Calculated properties

We ran PET-OMat-S+D3(BJ) (machine-learned potential) on bayerite H3AlO3 (space group P21/c) and found that its volume per atom is 7 A^3/atom.
When Al3PAsSb (space group P3m1) (at 6 GPa) is calculated with HSE06@PBE, the theoretical direct band gap is 1.473 eV.
We ran SevenNet-l3i5 (machine-learned potential) on Sr2ScTaO6 (space group Amm2) (remark: without LO-TO splitting) and found that its ω_max(Γ) is 769 cm-1.
We ran PBE0@PBE on a sheet of InSe and found that its EA is 3.7 eV.
When Co2SrAs2 (space group #139) (under +2.25% shear between [001] and [110]) is calculated with MACE-MPA-0 (machine-learned potential), the E_strain is 0.846 meV per atom and the shear component of the stress tensor is 0.658 GPa.
We ran PBEsol on Cu3Hf (space group #194) and found that its density of states within about 0.4 eV of the Fermi energy is 0.801 states/eV per atom.
We ran r²SCAN on Pd3TaTi2Ge3 (space group #38) and found that its volume per atom is 16 A^3/atom.
We ran r²SCAN on ordered Ge1.5Si1.5N4 (space group #6) (+1.5% equibiaxial strain in (001)) and found that its theoretical direct band gap is 3.764 eV.